Formula, Symmetry, experiment, Theory, D(E) averaged from about 0.2 eV below to about 0.2 eV above E_F [states/eV per atom], Average v_F [10⁵ m/s], Polycrystalline shear modulus in the Voigt-Reuss-Hill approximation [GPa], Hill-averaged Young's modulus [GPa], Elastic stiffness constant C11 [GPa], Elastic stiffness constant C12 [GPa]
Ru, Fm-3m, "Ru (P63/mmc): shear modulus = 176 GPa, Young's modulus = 411.88 GPa", DFT-LDA, 1.022, 7.142, 211.3, 529.3, 544.2, 262.3